HfRuSb [F-43m], neutral Hf-on-Sb antisite, 24-atom cell, from the pure elements by SOGGA -> E_f 0.5 eV
ordered Cd0.75Zn0.25Se [No. 215], neutral Se-site vacancy, 32-atom simulation cell, with respect to the elemental phases by PET-OMAD-S (machine-learned potential) -> E_f 2.5 eV
ScZnRhO4 [No. 74], neutral Zn on the Sc site, 28-atom simulation cell, with respect to the elemental phases by r2SCAN -> E_f 6.2 eV
CuSO4, neutral Cu vacancy in a sheet, 24-atom cell, from the pure elements by PBEsol -> E_f 1.3 eV
In8PAs6Sb [Cm], neutral In-on-As antisite (site 3 of 6), 32-atom cell, from the pure elements by HSE06 (remark: doubtful: it includes the strain energy of another functional's geometry) -> E_f 2.4 eV
ordered Sn0.0625Ge0.9375 [No. 160], neutral Ge-site vacancy (site 14 of 15), Sn-rich environment, 48 atoms per supercell by SevenNet-l3i5 (machine-learned potential) -> E_f 1.7 eV
LaYNiCu [No. 38], neutral Y-site vacancy, 24-atom simulation cell, with respect to the elemental phases by PBEsol -> E_f 2.5 eV
InGa2P3 [No. 31], neutral In on the Ga site (site 2 of 2), 24-atom simulation cell, with respect to the elemental phases by HSE06 (remark: doubtful: it includes the strain energy of another functional's geometry) -> E_f 0.5 eV
SrAg4In8 [No. 12], neutral H interstitial, 26-atom simulation cell, with respect to the elemental phases by optB88-vdW (remark: doubtful: it includes the strain energy of another functional's geometry) -> E_f 0.7 eV
ScMnFeB2 [I-4m2], neutral B vacancy, 25-atom cell, from the pure elements by PET-OMat-S (machine-learned potential) -> E_f 2.4 eV
MgRh3Zn2O8 [R-3m], neutral O vacancy (next to 1 Mg, 2 Rh and 1 Zn), 28-atom cell, from the pure elements by HSE06 (remark: doubtful: it includes the strain energy of another functional's geometry) -> E_f 3.4 eV
LiMoS2 [No. 2], neutral S-site vacancy (site 2 of 4), 32-atom simulation cell, with respect to the elemental phases by AM05 (remark: doubtful: it includes the strain energy of another functional's geometry) -> E_f 4.1 eV